Calculated properties

Q: What does DFT (PBEsol) give for rhombohedral RaPdF6 (R-3m) (remark: doubtful)?
A: The mean electron mass is 1.77 electron masses.

Q: What does HSE06 hybrid DFT give for monoclinic HgIn2TeSe3 (Cm)?
A: The highest zone-centre vibration of the computed cell is 204.6 cm⁻¹ and the energy of mixing from HgIn2Se4 and HgIn2Te4 in the P-42m structure is 4.603 meV/atom.

Q: What does r²SCAN+D3(BJ)-ATM give for tetragonal FrInO2 (I-42d) (uniaxial strain ∥ [100]: +2%, transverse dimensions constant)?
A: The calculated band gap is 2.16 eV.

Q: What does DFT (PBEsol) give for KYIn2I6 (R3)?
A: The elastic Debye temperature is 73.21 K.

Task: estimate the DFT (PBEsol) result for cubic TiMoNiAl (F-43m).
Answer: volume 13.7 Å³ per atom

Q: What does r2SCAN meta-GGA give for tetragonal MgHgZn2S4 (I-42m) (remark: without LO-TO splitting)?
A: The top optical phonon is 375 cm⁻¹.

Q: What does HSE06 hybrid DFT give for monoclinic InGaB3N5 (Cm)?
A: The mean electron mass is 0.49 electron masses.

Task: estimate the vdW-DF-cx result for orthorhombic Cu2GeS3 (Imm2) (uniaxial [010] strain of -0.75%).
Answer: density of states within about 0.2 eV of the Fermi level 0.088 states/eV per atom, energy relative to the unstrained cell 0.282 meV/atom and uniaxial stress, positive in tension -0.636 GPa